Simulation summary

crystal, symmetry, system, functional, remark, formation energy [eV]
Ti2CN, I41/amd, "neutral Ti vacancy, removed Ti referred to the pure element", r²SCAN, not checked against measurements, 5.6
cubic CNb, "Fm3̄m, No. 225", "neutral niobium vacancy defect, with pure niobium as the reservoir for the removed atom", PBEsol on rescaled r2SCAN geometries, "not checked against measurements; the defect's cell may have distorted, which slightly raises its energy", 5.1